Computed values

## InP, Ga_In center, 1 × 10²⁰ neutral defects per cubic centimeter
PBEsol (partly with r²SCAN force constants) + T-matrix and Boltzmann transport results
remark: the same calculation in r2SCAN missed its lab check
mean phonon-defect scattering rate from the force-constant change alone (0.5 THz): 0.0074 ns⁻¹
mean phonon-defect scattering rate from the force-constant change alone (1 THz): 0.21 ns⁻¹
mean phonon-defect scattering rate from the force-constant change alone (1.5 THz): 3.3 ns⁻¹
mean phonon-defect scattering rate from the force-constant change alone (2 THz): 21 ns⁻¹
mean phonon-defect scattering rate from the force-constant change alone (3 THz): 5.9 ns⁻¹

## 3C-SiC [F-43m], P_i center, 1×10²⁰ cm⁻³ of defects in the +5 charge state, neglecting phonon-carrier scattering
PBEsol (partly with r²SCAN force constants) + T-matrix and Boltzmann transport results
remark: the same calculation in r2SCAN missed its lab check on dopants that give free carriers; the defect's scattering is probably a little low
mean phonon-defect scattering rate from the force-constant change alone (2 THz): 0.98 ns⁻¹
mean phonon-defect scattering rate from the force-constant change alone (3 THz): 9.1 ns⁻¹
mean phonon-defect scattering rate from the force-constant change alone (4 THz): 130 ns⁻¹
mean phonon-defect scattering rate from the force-constant change alone (6 THz): 100 ns⁻¹
mean phonon-defect scattering rate from the force-constant change alone (8 THz): 190 ns⁻¹
mean phonon-defect scattering rate from the force-constant change alone (12 THz): 260 ns⁻¹

## Ge, C_i center, q = +1, 1 unpaired spin, defect density 1e20 cm⁻³, without phonon-carrier scattering
r²SCAN + T-matrix and Boltzmann transport results
remark: this method missed its lab check on dopants that give free carriers; leaves out scattering by the defect's spin or reorientation; rough, as its electronic state depends on the k-points
mean phonon-defect scattering rate from the force-constant change alone (0.5 THz): 0.10 ns⁻¹
mean phonon-defect scattering rate from the force-constant change alone (1 THz): 2.4 ns⁻¹
mean phonon-defect scattering rate from the force-constant change alone (1.5 THz): 39 ns⁻¹
mean phonon-defect scattering rate from the force-constant change alone (2 THz): 76 ns⁻¹
mean phonon-defect scattering rate from the force-constant change alone (3 THz): 46 ns⁻¹
mean phonon-defect scattering rate from the force-constant change alone (4 THz): 37 ns⁻¹

## AlN, Si_Al center, 1×10²⁰ cm⁻³ of defects in the +1 charge state, neglecting phonon-carrier scattering
HSE06 (partly with r²SCAN force constants) + T-matrix and Boltzmann transport results
remark: the same calculation in r2SCAN missed its lab check on dopants that give free carriers; the defect's scattering is probably a little low
mean phonon-defect scattering rate from the force-constant change alone (2 THz): 0.023 ns⁻¹
mean phonon-defect scattering rate from the force-constant change alone (3 THz): 0.14 ns⁻¹
mean phonon-defect scattering rate from the force-constant change alone (4 THz): 0.51 ns⁻¹
mean phonon-defect scattering rate from the force-constant change alone (6 THz): 3.7 ns⁻¹
mean phonon-defect scattering rate from the force-constant change alone (8 THz): 23 ns⁻¹
mean phonon-defect scattering rate from the force-constant change alone (12 THz): 23 ns⁻¹

## MgO, C_Mg center, defect charge -2, 2S = 2, off-center C (vacancy-interstitial-like geometry), n_def = 1×10²⁰ cm⁻³, phonon-carrier scattering not included
HSE06 (partly with r²SCAN force constants) + T-matrix and Boltzmann transport results
remark: the same calculation in r2SCAN missed its lab check on dopants that give free carriers; the defect's scattering is probably a little low; leaves out scattering by the defect's spin or reorientation
mean phonon-defect scattering rate from the force-constant change alone (2 THz): 29 ns⁻¹
mean phonon-defect scattering rate from the force-constant change alone (3 THz): 400 ns⁻¹
mean phonon-defect scattering rate from the force-constant change alone (4 THz): 220 ns⁻¹
mean phonon-defect scattering rate from the force-constant change alone (6 THz): 290 ns⁻¹
mean phonon-defect scattering rate from the force-constant change alone (8 THz): 260 ns⁻¹
mean phonon-defect scattering rate from the force-constant change alone (12 THz): 270 ns⁻¹

## GaN, Mn_Ga center, neutral defect with 4 unpaired electrons, concentration 1 × 10²⁰ cm⁻³
PBEsol (partly with r²SCAN force constants) + T-matrix and Boltzmann transport results
remark: the same calculation in r2SCAN missed its lab check; leaves out scattering by the defect's spin or reorientation; from a small supercell, whose images affect the defect strongly; sensitive to a small gap between the defect's levels
mean phonon-defect scattering rate from the force-constant change alone (1 THz): 0.15 ns⁻¹
mean phonon-defect scattering rate from the force-constant change alone (1.5 THz): 0.82 ns⁻¹
mean phonon-defect scattering rate from the force-constant change alone (2 THz): 2.8 ns⁻¹
mean phonon-defect scattering rate from the force-constant change alone (3 THz): 34 ns⁻¹
mean phonon-defect scattering rate from the force-constant change alone (4 THz): 38 ns⁻¹
mean phonon-defect scattering rate from the force-constant change alone (6 THz): 30 ns⁻¹

## ZnO, Be_Zn center, 1 × 10²⁰ neutral defects per cubic centimeter
r²SCAN + T-matrix and Boltzmann transport results
remark: this method missed its lab check; the longest shear waves are probably too slow
mean phonon-defect scattering rate from the force-constant change alone (0.5 THz): 0.039 ns⁻¹
mean phonon-defect scattering rate from the force-constant change alone (1 THz): 0.41 ns⁻¹

## zinc-blende GaP [F-43m], interstitial O, neutral, 1e20 defects/cm³
HSE06 (partly with r²SCAN force constants) + T-matrix and Boltzmann transport results
remark: the same calculation in r2SCAN missed its lab check; rough, as an atom is too loosely held to be harmonic
mean phonon-defect scattering rate from the force-constant change alone (0.5 THz): 0.0022 ns⁻¹
mean phonon-defect scattering rate from the force-constant change alone (1 THz): 0.060 ns⁻¹
mean phonon-defect scattering rate from the force-constant change alone (1.5 THz): 2.6 ns⁻¹
mean phonon-defect scattering rate from the force-constant change alone (2 THz): 37 ns⁻¹
mean phonon-defect scattering rate from the force-constant change alone (3 THz): 43 ns⁻¹